First-principles data

| crystal | space group | system | theory | remark | result |
|---|---|---|---|---|---|
| AlTaSe4 | P-6m2 | using the AlTaS4 cell parameters | PBE+D3(BJ) | - | mean density of states in a window of roughly ±0.4 eV centred on E_F 0.566 states/eV per atom |
| ordered W0.5Mo0.5O3 | P4cc | under uniaxial strain of -1.5% in the [001] direction | PBEsol | - | mean transverse strain ε_trans 0.246 % |
| MnFeCo6 | P4/mmm | - | PBE | - | ρ 8.676 g/cm3; mean nearest-neighbor separation 2.495 Å; unit-cell parameter a 3.541 Å; lattice parameter c 7.088 Å; average Co-site bond length (12 nearest neighbors) 2.505 Å |
| Pt2NBr | P-4m2 | - | optB88-vdW | - | min. optical phonon freq. at Γ (imag. as negative) 90.81 cm-1 |
| SiC3 | P-4m2 | +3% isotropic strain within the (001) plane | GFN1-xTB (tight binding) | - | V/N 8.5 A^3/atom |
| P | - | sheet, +0.8% biaxial strain in its plane | revPBE | - | min. optical phonon freq. at Γ (imag. as negative) 148.2 cm-1 |
| Ca3Fe2O6 | I4/mmm | - | PET-OMat-S (machine-learned potential) | - | min. optical phonon freq. at Γ (imag. as negative) -25.55 cm-1 |
| Li2GeS3 | Cc | - | PET-OMat-S+D3(BJ) (machine-learned potential) | - | G_H 17.27 GPa; Young's modulus (Voigt–Reuss–Hill average) 45.18 GPa |
| GaAl2P3 | C222 | -1% isotropic strain within the (010) plane | PBEsol | - | harmonic mean of the directional hole effective masses 0.303 m0; total energy per atom referenced to zero strain 1.779 meV atom⁻¹; average in-plane normal stress (+ tensile, − compressive) -1.353 GPa |
| ordered In0.5Al0.5N | P3m1 | +0.5% isotropic strain within the (0001) plane | PBE+D3 | - | total energy per atom referenced to zero strain 0.528 meV atom⁻¹; average in-plane normal stress (+ tensile, − compressive) 1.524 GPa |
| B12PbSi | P4/mmm | - | LDA | doubtful | harmonic mean of the directional hole effective masses 0.390 m0 |
| Fe6CoPdNi2 | P4mm | under uniaxial strain of -1.5% in the [100] direction | PET-OMat-S (machine-learned potential) | - | V/N 11.9 A^3/atom |